First-principles data

Within TM, AgCl₇Cs₂ (#139) is found to have a formation energy per atom of -1.10 eV per atom.

Within LDA, CoScZnZr (#99) (+3% shear strain between [001] and [100]) is found to have a net magnetic moment μ of 0.00 μ_B/atom.

Within LDA, AsTeZn (#31) (remark: doubtful: it includes the strain energy of another functional's geometry) is found to have a formation energy per atom of 0.03 eV per atom.

Within r2SCAN0, Ba2ScAgO4 (P4/mmm) is found to have a calculated band gap of 4.07 eV.